Simulation summary

low-density a-InGaZnO4 (ρ = 4.75 g/cm³), O atom (of a hydroxyl; neighbours Zn at 1.90 Å (which has 4 O), In at 2.12 Å (5 O); H at 0.992 Å; 0.99 Å from the defect) at interstitial H (charge -1; as a hydroxyl; nearest metals Zn at 2.5 Å, In at 2.7 Å, In at 2.7 Å, Ga at 2.9 Å and Ga at 3.6 Å) by r²SCAN ΔSCF (remark: a learned potential made the glass; it may ionize in a larger cell; metals trap two of the electrons, and in HSE06 such forms are almost never as stable as charge +1; without the cell's charged background, about 0.2 eV higher per unit of positive charge) => ΔBE(O 1s) relative to the O mean in the defect-free film 0.64 eV